Calculated properties

Task: estimate the DFT (r2SCAN) result for Ti2WTc [Fm-3m].
Answer: shear modulus G 27 GPa and Young's modulus (Y) 77 GPa

Q: What does r2SCAN+rVV10 give for La5InTe4 [I4/m]?
A: The shear modulus G is 28 GPa and the Young's modulus (Y) is 73 GPa.

Q: What does r2SCAN+rVV10 give for kawazulite (Bi<sub>2</sub>Te<sub>2</sub>Se)?
A: The shear modulus G is 18 GPa and the Young's modulus (Y) is 46 GPa.

Task: estimate the DFT (r2SCAN) result for Ag<sub>4</sub>Ca<sub>3</sub> [R-3].
Answer: shear modulus G 16 GPa and Young's modulus (Y) 42 GPa

Q: What does r2SCAN+D4 give for tellurium(IV) fluoride (TeF<sub>4</sub>) [P2<sub>1</sub>2<sub>1</sub>2<sub>1</sub>]?
A: The shear modulus G is 10 GPa and the Young's modulus (Y) is 25 GPa.

Task: estimate the DFT (r2SCAN) result for La<sub>4</sub>As<sub>3</sub>Se [Cmmm].
Answer: shear modulus G 43 GPa and Young's modulus (Y) 107 GPa

Q: What does DFT (r2SCAN) give for KLuZnTe3 [Cmcm]?
A: The shear modulus G is 10 GPa and the Young's modulus (Y) is 25 GPa.

Task: estimate the r2SCAN+rVV10 result for Tl2CdSnTe4 [I-42m].
Answer: shear modulus G 15 GPa and Young's modulus (Y) 38 GPa

Q: What does DFT (PBEsol) give for In<sub>2</sub>La<sub>6</sub>O [Fm-3m]?
A: The shear modulus G is 27 GPa and the Young's modulus (Y) is 66 GPa.

Task: estimate the DFT (PBEsol) result for Al<sub>4</sub>W<sub>2</sub>Sc [I4/mmm].
Answer: shear modulus G 96 GPa and Young's modulus (Y) 239 GPa

Task: estimate the r2SCAN+U result for CrVO4-type gallium(III) phosphate.
Answer: shear modulus G 83 GPa and Young's modulus (Y) 203 GPa

Q: What does DFT (r2SCAN) give for Al<sub>10</sub>Fe<sub>2</sub>Y [Cmcm]?
A: The shear modulus G is 76 GPa and the Young's modulus (Y) is 182 GPa.

Task: estimate the r2SCAN+rVV10 result for skippenite (Bi2TeSe2) [R-3m].
Answer: shear modulus G 20 GPa and Young's modulus (Y) 49 GPa

Task: estimate the DFT (r2SCAN) result for ReSc<sub>3</sub>O [Cmcm].
Answer: shear modulus G 58 GPa and Young's modulus (Y) 152 GPa

Q: What does DFT (r2SCAN) give for Sn<sub>2</sub>Mg<sub>6</sub>Ge [P-3m1]?
A: The shear modulus G is 39 GPa and the Young's modulus (Y) is 93 GPa.

Q: What does DFT-LDA give for Zn<sub>9</sub>Cu<sub>7</sub> [Pm-3m]?
A: The shear modulus G is 34 GPa and the Young's modulus (Y) is 95 GPa.

Q: What does DFT (r2SCAN) give for Ba<sub>2</sub>Ge [Pnma]?
A: The shear modulus G is 12 GPa and the Young's modulus (Y) is 32 GPa.

Q: What does r2SCAN+rVV10 give for Sn3O4 [P21/c]?
A: The shear modulus G is 35 GPa and the Young's modulus (Y) is 81 GPa.

Task: estimate the DFT (r2SCAN) result for argyrodite-type Ag<sub>8</sub>SiS<sub>6</sub> [Pna2<sub>1</sub>].
Answer: shear modulus G 12 GPa and Young's modulus (Y) 34 GPa

Task: estimate the DFT (r2SCAN) result for BaPtBi [P-6m2].
Answer: shear modulus G 19 GPa and Young's modulus (Y) 51 GPa

Q: What does DFT (r2SCAN) give for NiV<sub>2</sub> [P4<sub>2</sub>/mnm]?
A: The shear modulus G is 113 GPa and the Young's modulus (Y) is 288 GPa.

Task: estimate the r2SCAN+rVV10 result for Ca<sub>2</sub>Ga<sub>2</sub>SiO<sub>8</sub>H<sub>2</sub> [I-42m].
Answer: shear modulus G 44 GPa and Young's modulus (Y) 114 GPa

Task: estimate the r2SCAN+U result for VHgLiO<sub>4</sub> [P-42<sub>1</sub>m].
Answer: shear modulus G 23 GPa and Young's modulus (Y) 61 GPa

Task: estimate the r2SCAN+U result for VCr<sub>2</sub>Li<sub>3</sub>O<sub>6</sub> [C2/m].
Answer: shear modulus G 85 GPa and Young's modulus (Y) 211 GPa